Hf2MoPb2Zr (C2/m, #12), neutral missing Zr atom, periodic cell with 36 atoms / PW91 / density of states within about 0.4 eV of the Fermi energy 0.627 states/eV per atom
ordered Nb0.5Ta0.5TiSi2 (Pmmm, #47) / SCAN / density of states within about 0.4 eV of the Fermi energy 0.451 states/eV per atom